GGA-PBEsol predicts that polar orthorhombic (Pca21) HfO2 with Si on 6.25% of the cation sites and Sn on 6.25% of the cation sites (stress-free, one quasi-random Hf28Si2Sn2O64 cell, uniform polarization reversal with oxygen crossing the cation planes, through Pbcm) (remark: the same calculation in r2SCAN+rVV10 missed its lab check; the polar phase is strongly distorted; real films switch at far lower fields) has a homogeneous-switching coercive field from the path's steepest slope, forward of 19.8 MV/cm and an intrinsic coercive field from the maximum slope of the switching path, backward of 21.0 MV/cm. GGA-PBEsol gives polar Pca2₁ HfO₂ with cation-site fractions of 3.12% Si and 3.12% Ti (stress-free, one quasi-random Hf30SiTiO64 cell, uniform polarization reversal through the tetragonal structure) (remark: the same calculation in r2SCAN+rVV10 missed its lab check; the tetragonal structure is distorted; real films switch at far lower fields) a homogeneous-switching coercive field from the path's steepest slope, forward of 10.2 MV/cm and an intrinsic coercive field from the maximum slope of the switching path, backward of 14.0 MV/cm. r2SCAN+rVV10 gives polar orthorhombic HfO₂ (space group 29) with cation-site Gd at 6.25% and compensating O vacancies on 1.56% of the O sublattice ((111) film at -1% biaxial strain, one quasi-random Hf30Gd2O63 cell, uniform polarization reversal with the polar and spacer layers swapping roles) (remark: this method missed its lab check; real films switch at far lower fields) a homogeneous-switching coercive field from the path's steepest slope, forward of 14.3 MV/cm and an intrinsic coercive field from the maximum slope of the switching path, backward of 11.0 MV/cm. r²SCAN gives polar orthorhombic (Pca21) ZrO2 with La on 3.12% of the cation sites and Cl on 1.56% of the anion sites (stress-free, one quasi-random Zr31LaO63Cl cell, uniform polarization reversal with oxygen crossing the cation planes, through Pbcm) (remark: the same calculation in r2SCAN+rVV10 missed its lab check; real films switch at far lower fields) a homogeneous-switching coercive field from the path's steepest slope, forward of 14.6 MV/cm and an intrinsic coercive field from the maximum slope of the switching path, backward of 13.5 MV/cm. GGA-PBEsol predicts that polar orthorhombic HfO₂ (space group 29) with cation-site Er at 6.25% and compensating O vacancies on 1.56% of the O sublattice ((111) film at +2% biaxial strain, one quasi-random Hf30Er2O63 cell, uniform polarization reversal through the tetragonal structure) (remark: the same calculation in r2SCAN+rVV10 missed its lab check; the tetragonal structure is distorted; real films switch at far lower fields) has a homogeneous-switching coercive field from the path's steepest slope, forward of 11.0 MV/cm and an intrinsic coercive field from the maximum slope of the switching path, backward of 10.1 MV/cm. DFT-LDA predicts that polar Pca2₁ ZrO₂ with cation-site fractions of 6.25% Zn and 6.25% W (stress-free, one quasi-random Zr28Zn2W2O64 cell, uniform polarization reversal with oxygen crossing the cation planes, through Pbcm) (remark: the same calculation in r2SCAN+rVV10 missed its lab check; real films switch at far lower fields) has a homogeneous-switching coercive field from the path's steepest slope, forward of 13.6 MV/cm and an intrinsic coercive field from the maximum slope of the switching path, backward of 12.6 MV/cm. GGA-PBEsol gives wurtzite AlN with Mg on 8.33% of the cation sites and Sn on 8.33% of the cation sites (stress-free, one quasi-random Al40Mg4Sn4N48 cell, uniform polarization reversal through the layered hexagonal structure) (remark: the same calculation in r2SCAN+rVV10 missed its lab check; real films switch at far lower fields) a homogeneous-switching coercive field from the path's steepest slope, forward of 24.0 MV/cm and an intrinsic coercive field from the maximum slope of the switching path, backward of 23.5 MV/cm. DFT-LDA predicts that Mg-Zr co-doped wurtzite GaN with 16.7% Mg and 16.7% Zr on the cation sites ((0001) film at -2% biaxial strain, one quasi-random Ga32Mg8Zr8N48 cell, uniform polarization reversal through the layered hexagonal structure) (remark: the same calculation in r2SCAN+rVV10 missed its lab check; real films switch at far lower fields) has a homogeneous-switching coercive field from the path's steepest slope, forward of 35.1 MV/cm and an intrinsic coercive field from the maximum slope of the switching path, backward of 34.9 MV/cm. GGA-PBEsol predicts that polar Pca2₁ HfO₂ with cation-site fractions of 6.25% Mg and 12.5% Nb (stress-free, one quasi-random Hf26Nb4Mg2O64 cell, uniform polarization reversal with oxygen crossing the cation planes, through Pbcm) (remark: the same calculation in r2SCAN+rVV10 missed its lab check; real films switch at far lower fields) has a homogeneous-switching coercive field from the path's steepest slope, forward of 17.0 MV/cm and an intrinsic coercive field from the maximum slope of the switching path, backward of 18.2 MV/cm. GGA-PBEsol predicts that Ca-Sn co-doped wurtzite AlN with 4.17% Ca and 4.17% Sn on the cation sites (stress-free, one quasi-random Al44Ca2Sn2N48 cell, uniform polarization reversal through the layered hexagonal structure) (remark: the same calculation in r2SCAN+rVV10 missed its lab check; real films switch at far lower fields) has a homogeneous-switching coercive field from the path's steepest slope, forward of 26.3 MV/cm and an intrinsic coercive field from the maximum slope of the switching path, backward of 26.6 MV/cm. r²SCAN predicts that polar Pca2₁ HfO₂ with cation-site fractions of 6.25% Sr and 12.5% Nb (stress-free, one quasi-random Hf26Nb4Sr2O64 cell, uniform polarization reversal with oxygen crossing the cation planes, through Pbcm) (remark: the same calculation in r2SCAN+rVV10 missed its lab check; real films switch at far lower fields) has a homogeneous-switching coercive field from the path's steepest slope, forward of 15.4 MV/cm and an intrinsic coercive field from the maximum slope of the switching path, backward of 16.9 MV/cm. GGA-PBEsol predicts that Ca-Hf co-doped wurtzite GaN with 16.7% Ca and 16.7% Hf on the cation sites ((0001) film at -2% biaxial strain, one quasi-random Ga32Ca8Hf8N48 cell, uniform polarization reversal through the layered hexagonal structure) (remark: the same calculation in r2SCAN+rVV10 missed its lab check; real films switch at far lower fields) has a homogeneous-switching coercive field from the path's steepest slope, forward of 31.0 MV/cm and an intrinsic coercive field from the maximum slope of the switching path, backward of 36.5 MV/cm.